Compound & Symmetry & Case & Theory & Remark & Result & experimental value \\
\hline
tetragonal LaGe$_2$TaO$_8$ & No. 82 & Sr-for-La substitution (Sr$_\text{La}$), 1/4 substitution & DFT-r2SCAN & doubtful: the moment doesn't fit the electron count, so bands are partly filled on this k-mesh & total magnetization of the cell 0.553 Bohr magnetons; largest local spin magnetic moment μ$_{spin}$ 0.028 Bohr magnetons & - \\
rhombohedral VNb$_2$Hf$_2$C$_5$ & No. 166 & neutral vanadium-site vacancy (v$_\text{V}$), 40 atoms per supercell, pure elements as reference & DFT-r2SCAN & - & E$_f$ 4.89 eV & - \\
tetragonal AlMgIr$_2$ & No. 123 & - & DFT-r2SCAN & - & elastic stiffness constant C$_{33}$ 352.5 GPa; elastic stiffness constant C$_{44}$ 129.2 GPa; ν (Hill average) 0.255; v$_L$ (polycrystal) 5.327 km/s; polycrystalline transverse sound velocity 3.057 km/s; elastic Debye temperature θ$_D$ 419.7 K & - \\
YScPd & P-62m & (10-10) surface, 6.1 Å film & DFT-r2SCAN & - & surface energy σ 1.30 J/m² & - \\
monoclinic TiBa$_2$O$_4$ & No. 14 & - & DFT-r2SCAN & - & E$_{form}$ -3.29 eV per atom & formation enthalpy = -3.333 eV/atom (298 K) \\
tetragonal SnGa$_6$Ag & No. 123 & - & PBEsol+D3(BJ) & - & electronic density of states near the Fermi level (within about 0.4 eV) 0.402 states/eV per atom & - \\
monoclinic Os$_2$O$_2$Br$_3$Cl & No. 5 & - & MACE-MPA-0 (machine-learned potential) & doubtful: it includes the strain energy of another functional's geometry & E$_{form}$ -0.63 eV per atom & - \\
tetragonal Mo$_5$WTa$_4$(1 1 0) surface & No. 123 & 4.5 Å thin film & r²SCAN+SOC & - & electronic density of states near the Fermi level (within about 0.2 eV) 1.196 states/eV per atom & - \\
CaLa2SbN & P4/mmm & neutral La-on-Ca antisite, 40-atom cell, from the pure elements & DFT-PBEsol & - & E$_f$ -0.23 eV & - \\
rhombohedral ZrSe$_2$ & No. 166 & - & PBE0-1/3 & - & calculated band gap E$_g$ 2.07 eV & ZrSe2 (1T, P-3m1): band gap = 1.1 eV \\
tetragonal Au$_{12}$MoCr$_2$ & No. 87 & - & DFT-r2SCAN & - & E$_{form}$ 0.02 eV per atom & - \\
orthorhombic NiRu$_3$Zr$_2$Si$_2$Ge & No. 38 & - & DFT-HSE06 & - & calculated band gap E$_g$ 0.00 eV & - \\